First-principles data

* amorphous SiO2 surface with an OH density of 4.1 nm⁻², reaction [CH3O3S]* + Mo(CO)6 → [CH3O3S]Mo(CO)5* + CO at a full inhibitor layer of methanesulfonic acid (bound by MeSO3H + OH* → CH3SO3* + H2O; 3.4 per nm²), less one molecule per cell,, supercell area of 1.45 nm²: r2SCAN+rVV10 (remark: not checked against measurements; one patch of a glass that a learned potential made; the slab has a lower form) apparent barrier (transition state vs. separated reactants) 0.75 eV, reaction barrier from the adsorbed state 1.64 eV, energy change of reaction from isolated reactants to adsorbed products 0.38 eV, ΔEr for non-interacting reactants going to non-interacting products 0.56 eV